{"formula": "Ba2O6SeSr", "sg": "Fm-3m, No. 225", "case": "H_O center, substituted fraction x = 1/24", "xc": "MACE-MPA-0 (machine-learned potential)", "substitution energy [eV]": 3.27}
{"formula": "clinopyroxene MgGeO3", "sg": "C2/c", "case": "Si substituting for Ge, 1 in 8", "xc": "r²SCAN", "substitution energy [eV]": -3.47}
{"formula": "BiSc5Si2", "sg": "Fmmm, No. 69", "case": "Sb_Si center, substituted fraction x = 1/8", "xc": "r2SCAN+SOC", "substitution energy [eV]": -0.13}
{"formula": "CsCl-type AlRu", "case": "Re_Ru center, substituted fraction x = 1/16", "xc": "rVV10", "remark": "doubtful: it includes the strain energy of another functional's geometry", "substitution energy [eV]": 1.24}
{"formula": "AuCa6Zn5", "sg": "C2/m, No. 12", "case": "Al_Zn center (next to 8 Ca), substituted fraction x = 1/15", "xc": "PET-MAD-S 1.6 (machine-learned potential)", "substitution energy [eV]": 0.07}
{"formula": "Ir7Ti", "sg": "Fm-3m, No. 225", "case": "Rh_Ir center (next to 10 Ir and 2 Ti), substituted fraction x = 1/28", "xc": "r²SCAN", "substitution energy [eV]": -0.04}
{"formula": "In4MgPt", "sg": "I4/mcm, No. 140", "case": "Co_Pt center, substituted fraction x = 1/4", "xc": "MACE-MPA-0 (machine-learned potential)", "substitution energy [eV]": 1.63}
{"formula": "Sc4PdNi2Cu", "sg": "R-3m", "case": "Zn substituting for Pd, 1 in 4", "xc": "PBEsol", "substitution energy [eV]": 1.06}
{"formula": "B2Cu2SSe3", "sg": "C2, No. 5", "case": "As_S center, substituted fraction x = 1/4", "xc": "mBEEF", "remark": "doubtful: it includes the strain energy of another functional's geometry", "substitution energy [eV]": 1.30}
{"formula": "brownmillerite Ba2In2O5", "case": "Pb_In center (6-fold site), substituted fraction x = 1/8", "xc": "optPBE-vdW", "remark": "doubtful: it includes the strain energy of another functional's geometry", "substitution energy [eV]": 1.81}
{"formula": "AlNbRu2", "sg": "Fm-3m, No. 225", "case": "Mo_Ru center, substituted fraction x = 1/16", "xc": "r²SCAN", "substitution energy [eV]": 1.94}
{"formula": "TiNb3C2N2", "sg": "R3m", "case": "O substituting for C (next to 3 Nb and 3 Ti), 1 in 8", "xc": "r²SCAN", "substitution energy [eV]": -2.81}